Computed values

Task: estimate the r2SCAN meta-GGA result for Al$_2$GeO$_5$ [Cmcm] (temperature: 300, carriers: holes, doping: 19).
Answer: effective polar phonon frequency in energy units 81 meV and P-wave modulus (AMSET input) 362 GPa

Task: estimate the phonons at Γ and the response to a field (r2SCAN+U) result for NaCu$_3$O$_2$ [Ibam] (temperature: 900, bands: hse06, carriers: electrons, doping: 19).
Answer: effective polar phonon frequency in energy units 20 meV